Calculated properties

PBEsol gives perovskite BaTiO3:La,Sc (4 La_Ba + 4 Sc_Ti per 8 f.u.) (one SQS supercell, zero stress, Cc symmetry, a_pc ≤ b_pc ≤ c_pc) (remark: the same calculation in PBEsol on the r2SCAN+rVV10 structure missed its lab check) an ε_∞ along a of 5.51, a bb component of the electronic dielectric tensor of 5.51 and a high-frequency relative permittivity parallel to the c axis of 5.60.

LDA predicts that a superlattice of alternating (001) layers of perovskite CaTiO3 and CaHfO3 (P21 structure at zero stress, 1 + 1 cation planes per period, a ≤ b (pseudocubic)) (remark: the same calculation in PBEsol on the r2SCAN+rVV10 structure missed its lab check) has an ε_∞ along a of 5.19, a bb component of the electronic dielectric tensor of 5.22 and a high-frequency relative permittivity parallel to the c axis of 5.23.

LDA predicts that the Ruddlesden-Popper phase Sr4Sn3O10 (P21/c space group, no applied stress, a ≤ b in the frame of the ideal RP cell) (remark: the same calculation in PBEsol on the r2SCAN+rVV10 structure missed its lab check; the Ruddlesden-Popper cell can't hold tilts that may lower it) has an ε_∞ along a of 4.18, a bb component of the electronic dielectric tensor of 4.18 and a high-frequency relative permittivity parallel to the c axis of 4.17.

PBEsol predicts that perovskite PbTiO3 ((110) film at 0% biaxial strain, space group P1, pseudocubic axes a ≤ b) (remark: the same calculation in PBEsol on the r2SCAN+rVV10 structure missed its lab check) has an ε_∞ along a of 7.53, a bb component of the electronic dielectric tensor of 6.99 and a high-frequency relative permittivity parallel to the c axis of 7.27.

PBEsol on r2SCAN+rVV10 geometries predicts that an anatase cell of 16 TiO2 units with 1 Zn and 1 W occupying Ti positions (lowest-energy configuration found, zero stress, space group Pmm2, ideal anatase axes a ≤ b) (remark: this method missed its lab check) has an ε_∞ along a of 6.71, a bb component of the electronic dielectric tensor of 6.64 and a high-frequency relative permittivity parallel to the c axis of 6.01.

LDA predicts that perovskite BaZrO3 with 1 Sc for Zr and 1 Nb for Zr in 8 formula units (lowest arrangement found, stress-free, space group C2/m, pseudocubic axes a ≤ b ≤ c) (remark: the same calculation in PBEsol on the r2SCAN+rVV10 structure missed its lab check) has an ε_∞ along a of 5.00, a bb component of the electronic dielectric tensor of 5.04 and a high-frequency relative permittivity parallel to the c axis of 5.04.

PBEsol on r2SCAN+rVV10 geometries gives perovskite SrTiO3 with 4 Pb for Sr in 8 formula units (one quasi-random cell, stress-free, space group P42mc, pseudocubic axes a ≤ b ≤ c) (remark: this method missed its lab check) an ε_∞ along a of 6.78, a bb component of the electronic dielectric tensor of 6.78 and a high-frequency relative permittivity parallel to the c axis of 6.29.

LDA predicts that (Ga + V)-doped rutile TiO2 (16-f.u. cell, Ti sites substituted with 1 Ga and 1 V) (lowest-energy arrangement identified, zero stress, space group Cm (No. 8), axes of the ideal rutile cell with a ≤ b) (remark: the same calculation in PBEsol on the r2SCAN+rVV10 structure missed its lab check) has an ε_∞ along a of 7.24, a bb component of the electronic dielectric tensor of 7.24 and a high-frequency relative permittivity parallel to the c axis of 8.49.